compound & symmetry & case & theory & remark & result \\
\hline
orthorhombic LiSr2PaS5 & #36 & - & r2SCAN & - & r2SCAN gap without SOC 1.54 eV \\
TaRhB2 & Pnma & - & r2SCAN & - & average interband ε₂ between 800 and 2500 nm 44 \\
CaCdPb & P-62m & - & r2SCAN & - & cell volume per atom 28 Å³/atom \\
triclinic C20H32O2Si4 & #2 & - & r2SCAN+rVV10 & - & E_above_hull 95 meV atom⁻¹; cohesive energy per atom 4.65 eV per atom; density ρ 1.26 g/cc \\
orthorhombic Sn2O(PO4)2 & #62 & Sn-119 Mossbauer data & r2SCAN & - & mean IS (vs. CaSnO3 or SnO2) -0.09 mm/s \\
trigonal YAu2Zn2Ga & #164 & - & r2SCAN & - & reflectivity at 450 nm 63 %; reflectivity at 550 nm 72 %; reflectivity at 633 nm 69 %; reflectivity at 650 nm 69 % \\
rhombohedral SrCa2Cu9 & #166 & - & r2SCAN & - & E_f -0.1 eV per atom \\
monoclinic Ag7V16O40 & #8 & - & r2SCAN+U & - & magnetization 0.11 T; spin polarization ratio at the Fermi level 100 % \\
monoclinic NbSbO4 & #8 & - & r2SCAN & - & n(Nb 4d) per atom summed over filled states 2.5; centroid of the occupied Nb 4d PDOS (E_VBM = 0) -4.18 eV; n(Sb 5s) per atom summed over filled states 1.6; centroid of the occupied Sb 5s PDOS (E_VBM = 0) -5.83 eV; n(Sb 5p) per atom summed over filled states 1.4; centroid of the occupied Sb 5p PDOS (E_VBM = 0) -3.50 eV \\
tetragonal La2Pt4AsP3 & #115 & - & r2SCAN & - & E_f -1.1 eV per atom \\
tetragonal LaNiPdSb2 & #129 & - & r2SCAN & - & cell volume per atom 21 Å³/atom \\
orthorhombic ScAlB3 & #63 & - & r2SCAN & - & E_f -0.6 eV per atom \\
rhombohedral RbTl2TmI6 & #146 & - & r2SCAN+rVV10 & 4f levels left out & E_above_hull 41 meV atom⁻¹; density ρ 5.16 g/cc \\
monoclinic Y4PTe2Se & #10 & - & r2SCAN+rVV10 & - & E_f -1.8 eV per atom \\
Co3CrO8 & C2/m & - & r2SCAN+U+rVV10 & - & average partial charge on cobalt by Bader partitioning 1.68 e; average partial charge on chromium by Bader partitioning 2.10 e; average partial charge on oxygen by Bader partitioning -0.89 e \\
tetragonal Ca2Ag3ZnAl4 & #115 & - & r2SCAN & metallic, and in good metals electrons carry most of the heat & K/G 2.75; longitudinal acoustic velocity 4.65 km s⁻¹; S-wave velocity VS 2.30 km s⁻¹; mean sound velocity vm 2.58 km s⁻¹; Debye temperature θD 282 K; κ_min 0.69 W/mK \\
tetragonal Nb6VMo & #139 & - & r2SCAN & - & ⟨V_Bader⟩(Nb) 17.4 Å3; ⟨V_Bader⟩(V) 13.3 Å3; ⟨V_Bader⟩(Mo) 19.8 Å3 \\
tetragonal Sc4Rh5Ga & #123 & - & r2SCAN & - & average partial charge on scandium by Bader partitioning 1.57 e; average partial charge on rhodium by Bader partitioning -1.35 e; average partial charge on gallium by Bader partitioning 0.47 e \\
monoclinic Ba3Si2N2 & #11 & - & r2SCAN+rVV10 & - & cell volume per atom 25 Å³/atom \\
CaCu5-type GdFe5 & - & - & r2SCAN & - & ħω_p 4.21 eV; rms Fermi velocity ⟨v_F²⟩^(1/2) 3.80 ×10⁵ m/s; ρ0λ product 13.9 ×10⁻¹⁶ Ω m²; lowest plasma frequency ωp 4.09 eV; plasma frequency along the direction where it is highest 4.43 eV; ρλ product along the best axis 11.3 ×10⁻¹⁶ Ω m² \\
monoclinic Cs8O3Br2 & #12 & - & r2SCAN+rVV10 & - & CBM effective mass 0.46 m_0 \\
orthorhombic FeCoRhIr & #47 & - & r2SCAN & metallic, and in good metals electrons carry most of the heat & K/G 2.34; longitudinal acoustic velocity 5.29 km s⁻¹; S-wave velocity VS 2.76 km s⁻¹; mean sound velocity vm 3.09 km s⁻¹; Debye temperature θD 391 K; κ_min 1.1 W/mK \\
triclinic Ba11Nb6S28 & #1 & - & r2SCAN+rVV10 & - & cell volume per atom 25 Å³/atom \\
monoclinic Na3Mg2SbO6 & #12 & - & r2SCAN & - & splitting of the top two valence bands 0.01 eV \\